Computed values

Crystal	Case	Method	Remark	N_gauche in the tails [per cell]	avg. no. of bonds to substrate [per molecule]	Mean bond length between adsorbate O and surface Ta [Å]	Mean bond length between adsorbate C and surface Ta [Å]
bare θ-TaN(0001), ending in Ta	ordered monolayer of the carboxylic acid C5H10O2 (R-COOH → RCOO* + ½ H2, R = butyl), 5.38 molecules per nm², 2 per cell	rev-vdW-DF2	a carboxylate has bent over, and binds through its carbon too	0	3.5	2.03	2.45